First-principles data

We ran r2SCAN+rVV10 on V3B4(001)/MgO(100), coincidence cell 2 and found that its shortest interatomic distance across the interface is 2.33 angstrom and its interface dipole Δ is 2.45 eV.
When AgNbO3/CaSnO3 on SrTiO3(001) is calculated with a dielectric-dependent hybrid+SOC, the VBO (AgNbO3 − CaSnO3) is 1.65 eV, the calculated band gap of AgNbO3 is 2.18 eV and the calculated band gap of CaSnO3 is 5.19 eV.
We ran r2SCAN+rVV10 on SrF2(110)/InGaP2(100) [zincblende (110)] and found that its work of separation W_sep is 0.753 J/m^2, its shortest interatomic distance across the interface is 2.28 angstrom and its interface dipole Δ is -2.19 eV.
When hexagonal La(0001) on top of RbO(011) is calculated with r2SCAN+rVV10 with HSE06 band edges (remark: this method failed a lab check: a barrier's change between two metals on one substrate), the φ_Bn is 0.892 eV and the φ_Bp is 2.61 eV.
We ran r2SCAN+rVV10 on MgO(100)/Ge(111), coincidence cell 2 and found that its work of separation W_sep is 0.659 J/m^2, its shortest interatomic distance across the interface is 1.98 angstrom and its interface dipole Δ is -1.83 eV.
When Pmmn CuTe(001) on P63mc AlN(10-10) is calculated with r2SCAN+rVV10 (remark: this method failed a lab check: work of separation), the work of separation W_sep is 0.439 J/m^2.
When Ta2N3Cl (C2/m) is calculated with DFT (r2SCAN), the bulk modulus B_0 is 106 GPa.
We ran DFT (r2SCAN) on HfRu2PtIn2 (P4/mmm) and found that its total magnetic moment per atom is 0.00 μ_B/atom.
We ran r2SCAN+rVV10 on C2/m BiSe2(10-1) on Immm Sr2PdO3(001) and found that its work of separation W_sep is 0.586 J/m^2, its shortest interatomic distance across the interface is 2.27 angstrom and its interface dipole Δ is 2.44 eV.
We ran r2SCAN+rVV10 on Fm-3m NaF(100) on I41/amd ScVO4(110) and found that its work of separation W_sep is 0.462 J/m^2, its shortest interatomic distance across the interface is 2.14 angstrom and its interface dipole Δ is -2.61 eV.
When a Nb(110)/LaAlO3(10−10) (rhombohedral perovskite structure) stack is calculated with r2SCAN+rVV10 (remark: this method failed a lab check: a work of adhesion's change between two substrates), the work of separation W_sep is 1.78 J/m^2, the adhesion work (no more than twice the surface energy of the metal) is 1.78 J/m^2 and the equilibrium wetting angle θ_eq is 106 °.
When Mo(110) on top of t-ZrO2(100) is calculated with r2SCAN+rVV10 with HSE06 band edges (remark: this method failed a lab check: a barrier's change between two metals on one substrate), the φ_Bn is 1.39 eV and the φ_Bp is 4.31 eV.